crystal	system	method	remark	work function [eV]
Ga2SeTe2	sheet, on the lattice of Sb2SeTe2	PBEsol	doubtful	5.4
Mn2AsPS6	two-dimensional structure, both in-plane lattice constants changed by +1.5%	HSE06	doubtful	6.0
TaS2	sheet	rev-vdW-DF2	-	6.1
VBr3	sheet, +0.5% biaxial strain in its plane	PBEsol	-	5.5